Computed values

With DLPNO-CCSD(T)/CBS//B3LYP-D4 plus ωB97M-V/SMD solvation with no outer waters and a literature proton hydration energy, we obtain for [Hf(OH)$_{4}$(H$_{2}$O)$_{2}$](aq) + H⁺(aq) + Br⁻(aq) = [HfBr(OH)$_{3}$(H$_{2}$O)$_{2}$](aq) + H$_{2}$O (remark: not checked against measurements, and ωB97M-V/SMD's mean absolute error on binding constants is 8.1 log units) a log10 equilibrium constant (25 °C) of 8.2.

With PBE0-D3(BJ)/SMD//B3LYP-D4 with no outer waters, we obtain for the aqueous equilibrium [MoOF(OH)3]⁻ + HF ⇌ [MoOF2(OH)2]⁻ + H2O (remark: not checked against measurements, and ωB97M-V/SMD's mean absolute error on binding constants is 8.1 log units) a log10 equilibrium constant (25 °C) of 6.7.

With r²SCAN-D4/SMD//B3LYP-D4 with 12 explicit outer waters, we obtain for complex formation in water (HF + [MoO$_{2}$F$_{4}$]²⁻ → [MoOF$_{5}$(OH)]²⁻) (remark: not checked against measurements, and ωB97M-V/SMD's mean absolute error on binding constants is 1.8 log units) a log10 equilibrium constant (25 °C) of -14.8.

Calculations on the ligand exchange reaction [TiO(H$_{2}$O)$_{5}$]²⁺ + NH$_{2}$OH → [Ti(NH$_{2}$O)(OH)(H$_{2}$O)$_{4}$]²⁺ + H$_{2}$O in water (ligand, in any protonation state: hydroxylamine) with r²SCAN-D4/SMD//B3LYP-D4 with no outer waters (remark: not checked against measurements, and ωB97M-V/SMD's mean absolute error on binding constants is 8.1 log units) yield a log10 equilibrium constant (25 °C) of 11.6.